Computed values

amorphous Al2O3 surface bearing 7.2 OH groups per nm², reaction [C5H7O2]* + Mo(MeCp)(CO)2(NO) → [C5H7O2]Mo(MeCp)(CO)(NO)* + CO (Mo(MeCp)(CO)2(NO) = dicarbonyl(methylcyclopentadienyl)(nitrosyl)molybdenum) at a full inhibitor layer of acetylacetone (enol) (bound by Hacac + OH* → C5H7O2* + H2O; 3.6 per nm²), 1.11 nm² periodic slab, gas held at 10 Pa
functional: transition-state theory on r2SCAN+rVV10
remark: not checked against measurements; an unconfirmed saddle; one patch of a glass that a learned potential made; the slab has a lower form; with estimated vibrations
log10 of the net rate per site in s⁻¹, ignoring competing reactions (150 °C): -16.2
log10 of the net rate per site in s⁻¹, ignoring competing reactions (250 °C): -13.6
log10 of the net rate per site in s⁻¹, ignoring competing reactions (350 °C): -11.9

5-layer stack of MoS2 in AbA BcB CaC BcB CbC stacking, anion positions in capital letters, lowest atomic plane first
functional: rev-vdW-DF2
remark: not checked against measurements
calculated band gap: 0.94 eV

amorphous SiO2 surface bearing 4.1 OH groups per nm², reaction OH* + Hacac → acac* + H2O (Hacac = acetylacetone (enol)), A = 1.45 nm² per cell
functional: HSE06-D3(BJ)//r2SCAN+rVV10
remark: not checked against measurements; one patch of a glass that a learned potential made; the slab has a lower form
reaction energy (from the separated reactants to the adsorbed products): 0.03 eV
reaction energy (from the separated reactants to the separated products): 0.36 eV
desorption energy of the gaseous product: 0.33 eV

ScAl7N8 (Cm), Na on Sc's site, an ordered alloy
functional: r2SCAN with HSE06 band edges + a polaron self-interaction correction
remark: the host's gap may be too narrow
transition level above valence band (-1/-2): 2.43 eV
transition level below conduction band (-1/-2): 2.92 eV

one H2O molecule on free-standing graphene with a divacancy whose 4 rim atoms are replaced by O, at the saddle point for passage through the sheet
functional: r2SCAN+rVV10
longest O-H bond length in the molecule: 0.958 Å
widening of the opening (mean in-plane move of the nearest atoms away from the guest): 0.20 Å
largest displacement of an atom of the sheet: 1.02 Å
deformation energy of the sheet: 2.33 eV
net spin moment: 0.00 μB

zinc at the Σ5 (310)[001] symmetric tilt grain boundary in fcc rhodium, A = 0.91 nm² per solute
functional: DFT (PBEsol)
remark: only its sign in r2SCAN was checked against measurements
Rice-Wang change in the work of separation per solute atom (negative if embrittling) (solute left where the cleavage finds it): -0.19 eV

one hydrogen atom incorporated on the molybdenum sublattice of tetragonal MoSi2 at 5.0 Å below the silicon-terminated (112) face, H sits at the side of the vacancy, whose formation is included
functional: r2SCAN+rVV10 on rescaled rev-vdW-DF2 geometries
remark: the same calculation in rev-vdW-DF2 missed its lab check on pure metals
substitution energy (H taken from gaseous ½ H2, Mo returned to solid Mo): 4.28 eV

clean Si(001)-2×1, with one Sn atom just under the site, reaction PH3(g) → PH2* + H* (dissociative adsorption) at the two atoms of one dimer (bare Si and bare Si), 2.36 nm² cell
functional: rev-vdW-DF2//r2SCAN+rVV10
remark: not checked against measurements; the adsorbed state is at another site
adsorption energy before reaction (negative if bound): -1.15 eV

GaAs (110) surface, otherwise clean, reaction CH3* + H* → CH4(g) (recombinative desorption) at two bonded surface atoms (Ga-CH3 and As-H), A = 1.35 nm² per surface cell
functional: r2SCAN+rVV10
Bader charge of the reacting As atom at the transition state: -0.57 e
Bader charge of the reacting Ga atom at the transition state: 0.87 e
Bader charge of the reacting H atom at the transition state: 0.00 e
Bader charge of the reacting C atom at the transition state: -0.39 e

isolated neutral Rh–Ba atom pair, stationary Rh atom bombarded by Ba at the stated lab energy, classical treatment, repulsive wall only, lowest state found
functional: scalar-relativistic r2SCAN
remark: not checked against measurements
nuclear stopping cross section (at 233 eV): 584 eV Å²
nuclear stopping cross section (at 700 eV): 1190 eV Å²
nuclear stopping cross section (at 2334 eV): 2290 eV Å²
nuclear stopping cross section (at 7003 eV): 3730 eV Å²

thermal ALD of RuSi on Ru/Si-terminated CsCl-type RuSi(110) from Ru(EtCp)2, then SiH4, doses: 10 Pa for 2 s then 100 Pa for 10 s, with 5 s purges
functional: a mean-field microkinetic model on r2SCAN+rVV10//rev-vdW-DF2 (worse than guessing on published processes)
remark: this model missed its lab check; growth from the precursor alone may be false; the model has no sink for the precursor's carbon, so any that stays limits growth; no growth of RuSi, with solid SiC favoured; that may be false, as this functional puts deposition too far uphill
net Ru growth per cycle (100 °C): 0.00 atoms/nm²
net Si growth per cycle (100 °C): 0.00 atoms/nm²
net Ru growth per cycle (200 °C): 0.00 atoms/nm²
net Si growth per cycle (200 °C): 0.00 atoms/nm²
net Ru growth per cycle (300 °C): 0.00 atoms/nm²
net Si growth per cycle (300 °C): 0.00 atoms/nm²

a 5-atom Cu cluster on bare monoclinic HfO2(-111), lowest form found, unreacted with the surface
functional: rev-vdW-DF2
remark: the same calculation in r2SCAN+rVV10 missed its lab check
binding energy per atom against isolated adatoms (positive if bound): 1.11 eV
energy to detach one atom as an isolated adatom: 1.30 eV
energy per atom relative to the bulk metal: 1.22 eV
binding energy per atom against free atoms (positive if bound): 2.38 eV
energy to split into adsorbed clusters of 3 and 2 atoms: 1.20 eV